| compound | symmetry | theory | remark | heat of formation [eV per atom] |
|---|---|---|---|---|
| TiNbN2 | P3m1 | PBE | doubtful: it includes the strain energy of another functional's geometry | -1.04 |
| BeZrCTe | No. 160 | PBEsol | doubtful: it includes the strain energy of another functional's geometry | 0.30 |